DFT results

the (100) orthorhombic Hf3NiGe2 surface [Pnma] (d_slab = 5.3 Å) was studied in GGA-PBEsol, where its electron work function equals 4.29 eV.
Within HSE, the (010) triclinic AuGaTe3 surface [P-1] (d_slab = 19.2 Å) is found to have a VBM depth below vacuum of 4.87 eV.
monoclinic Ir2Pt2Ni3 [C2/m] was studied in HSE, where its density of states N(E) averaged over approximately E_F ± 0.4 eV equals 0.459 states/eV per atom, its spin polarization P close to the Fermi level equals -6.32 % and its largest single-site spin moment (m_max) equals 1.323 Bohr magnetons.
Within GGA-PBEsol, triclinic zinc pyroarsenate [P-1] is found to have a formation energy of -1.36 eV/atom.
cubic Mo6CuPt [Pm-3] was studied in GAM, where its bulk modulus B equals 239 GPa.
A neutral oxygen-site vacancy (site 3 of 4) in monoclinic Be2La2O5 [C2/c] (36-atom supercell, elemental reference states) was studied in HSE, where its defect formation enthalpy ΔH_f equals 6.72 eV.
A neutral P-on-As antisite in InB3P2As2 [Amm2] (72-atom cell, from the pure elements) was studied in SevenNet-l3i5 (machine-learned potential), where its defect formation enthalpy ΔH_f equals -0.65 eV.
Within optPBE-vdW, the (110) surface of Mg3Au2Zn2 [Cmmm] (11.9 Å film) is found to have an electron work function of 4.34 eV.
Gold replacing copper in tetragonal LuCuAs2 [P4/nmm] (on 1 of 8 sublattice sites) was studied in GGA-PBEsol, where its density of states N(E) averaged over approximately E_F ± 0.4 eV equals 0.255 states/eV per atom.
Within MACE-MPA-0 (machine-learned potential), a neutral niobium-site vacancy in tetragonal NbNi2Al3 [P4/mmm] (24-atom supercell, elemental reference states) is found to have a defect formation enthalpy ΔH_f of 1.89 eV.
Within LAK, the (110) chalcopyrite lithium aluminum ditelluride surface (d_slab = 15.7 Å) is found to have a CBM depth below vacuum of 3.31 eV.
Within GGA-PBEsol, a neutral interstitial argon atom in hexagonal scandium monoantimonide [P63/mmc] (supercell size: 32 atoms, chemical potential limit: Sb-rich) is found to have a defect formation enthalpy ΔH_f of 6.25 eV.
Within HSE, the (11-20) trigonal SrCa2N2 surface [P-3m1] (d_slab = 11.8 Å) is found to have a VBM depth below vacuum of 3.14 eV.
The (100) surface of UAsS [I4/mmm] (3.8 Å film) was studied in CHGNet 0.3.0 (machine-learned potential), where its surface energy equals 0.58 J m-2.
Within HSE, a neutral bismuth-site vacancy in orthorhombic K4Ag2SbBi [Amm2] (32-atom supercell) (remark: doubtful: the moment doesn't fit the electron count, so bands are partly filled on this k-mesh) is found to have a calculated largest eigenvalue gap in the neighborhood of the Fermi level of 0.878 eV, a calculated energy gap between occupied and unoccupied states of 0.000 eV, a net spin magnetic moment per cell of 0.750 Bohr magnetons and a largest single-site spin moment (m_max) of 0.024 Bohr magnetons.
Within SCAN+rVV10, a 2D form of tetragonal silicon(IV) selenide [P-4m2] (2L) is found to have a cleavage energy of 0.24 J m-2.
Within DFT-LDA, the (001) surface of Hf5CN4 [I4/mmm] (11.3 Å film) is found to have a calculated bandgap energy of 0.00 eV.
A neutral silver-site vacancy in triclinic TiAgF6 [P-1] (32-atom supercell) was studied in r²SCAN, where its mean radial displacement of the defect's first coordination shell (positive outward) equals 0.072 angstrom and its max. displacement of host atoms equals 0.300 angstrom.
monoclinic MgHgCd6S4Se4 [Pm] was studied in GGA-PBEsol, where its formation energy equals -0.63 eV/atom.
Within HSE, cadmium replacing indium (site 4 of 7) in monoclinic In7P2Sb5 [Cm] (on 1 of 21 sublattice sites) (remark: doubtful: the cell isn't fully relaxed) is found to have a calculated energy gap between occupied and unoccupied states of 0.000 eV.
the (100) tetragonal WPt2Ni surface [I4/mmm] (d_slab = 9.5 Å) was studied in r²SCAN, where its surface energy equals 2.68 J m-2.
Within optB88-vdW, manganese replacing tantalum in tetragonal tantalum monophosphide [I41md] (on 1 of 18 sublattice sites) is found to have a net spin magnetic moment per cell of 1.948 Bohr magnetons and a largest single-site spin moment (m_max) of 2.335 Bohr magnetons.
the (100) orthorhombic La3Cu surface [Pnma] (d_slab = 10.5 Å) was studied in r²SCAN, where its surface energy equals 0.86 J m-2.
Within HSE06+D3(BJ), bismuth replacing zirconium in monoclinic zirconium trisulphide [P21/m] (on 1 of 8 sublattice sites) is found to have a calculated largest eigenvalue gap in the neighborhood of the Fermi level of 1.241 eV, a calculated energy gap between occupied and unoccupied states of 0.303 eV, a net spin magnetic moment per cell of 1 Bohr magnetons and a largest single-site spin moment (m_max) of 0.144 Bohr magnetons. Measurements on undoped ZrS3 (monoclinic, P21/m) find an optical gap of 2.17 eV (single crystal, optical transmission).
Within TPSSh, a neutral Se-on-Te antisite (site 1 of 3) in Hg6SSe2Te3 [P1] (36-atom cell) (remark: doubtful) is found to have a calculated largest eigenvalue gap in the neighborhood of the Fermi level of 0.275 eV and a calculated energy gap between occupied and unoccupied states of 0.275 eV.
Within r²SCAN, the (10-10) hexagonal Sr3PtGa3Ge2 surface [P-62m] (d_slab = 6.2 Å) is found to have a density of states N(E) averaged over approximately E_F ± 0.2 eV of 0.861 states/eV per atom.
Within HSE12s, the (100) tetragonal K2NaTiOF5 surface [I4mm] (d_slab = 11.7 Å) is found to have a calculated direct band gap of 6.363 eV.
Within HSE, monoclinic Pb5SnS6 [C2/m] is found to have a calculated largest eigenvalue gap in the neighborhood of the Fermi level of 0.620 eV and a calculated energy gap between occupied and unoccupied states of 0.620 eV.
tetragonal Ba2AgAuPb12 [I4/mmm] was studied in BEEF-vdW, where its density of states N(E) averaged over approximately E_F ± 0.4 eV equals 0.404 states/eV per atom.
Germanium replacing aluminum (next to 2 Al, 6 Co and 4 Ni) in tetragonal CoNiAl [I41md] (doped with 25% germanium) was studied in SCAN, where its density of states N(E) averaged over approximately E_F ± 0.4 eV equals 0.522 states/eV per atom, its spin polarization P close to the Fermi level equals -11.24 %, its net spin magnetic moment per cell equals 6.481 Bohr magnetons and its largest single-site spin moment (m_max) equals 1.729 Bohr magnetons.
Within DFT-LDA, the (100) surface of UBi2 [P4/nmm] (4.4 Å film) (remark: not the ground state) is found to have a total magnetic moment per atom of 0.66 μB/atom.
Within HSE, a neutral silicon-site vacancy (site 3 of 4) in orthorhombic Si2CGe [Pmc21] (32-atom supercell, elemental reference states) (remark: doubtful: it includes the strain energy of another functional's geometry) is found to have a defect formation enthalpy ΔH_f of 1.48 eV.